First-principles data

Q: What does transition-state theory on r2SCAN+rVV10 (no better than guessing on published processes) give for the initial uptake of bis(ethylbenzene)molybdenum with no inhibitor on hydrogen-terminated silicon (100) (2×1, one hydrogen per dimer atom) compared to amorphous SiO2 with 4.1 OH groups per square nanometer (gas-phase precursor at a pressure of 10 Pa) (remark: this method missed its lab check on sticking probabilities; first steps on ideal surfaces, not a film's selectivity; one patch of a glass that a learned potential made; the limits are for a further step that takes 1 s or no time; the slab has a lower form; this approach missed its lab check on selectivity; uptake on H-terminated Si is rough; uptake on SiO2 is rough)?
A: The lower limit of log10 of the uptake rate on H-terminated Si over that on SiO2 (150 °C) is -16.2, the lower limit of log10 of the uptake rate on H-terminated Si over that on SiO2 (250 °C) is -13.7, the lower limit of log10 of the uptake rate on H-terminated Si over that on SiO2 (350 °C) is -11.4, the upper limit of log10 of the uptake rate on H-terminated Si over that on SiO2 (150 °C) is -7.8, the upper limit of log10 of the uptake rate on H-terminated Si over that on SiO2 (250 °C) is -3.6 and the upper limit of log10 of the uptake rate on H-terminated Si over that on SiO2 (350 °C) is -0.8.